[transition-state theory on optB88-vdW//r2SCAN+rVV10 (no better than guessing on published processes)] clean Mo(110) compared with amorphous SiO2 with an OH density of 4.1 nm⁻², initial uptake of Mo(C6H6)2 after the inhibitor acetic acid (100 Pa; a full layer wherever it stays), at 10 Pa precursor (remark: r2SCAN+rVV10 missed its lab check on sticking probabilities; first steps on ideal surfaces, not a film's selectivity; one patch of a glass that a learned potential made; the limits are for a further step that takes 1 s or no time; the slab has a lower form; this approach missed its lab check on selectivity; uptake on SiO2 is rough): lower limit of log10 of the uptake-rate ratio Mo(110)/SiO2 at 150 °C = -0.6, upper limit of log10 of the uptake rate on Mo(110) over that on SiO2 at 150 °C = 16.3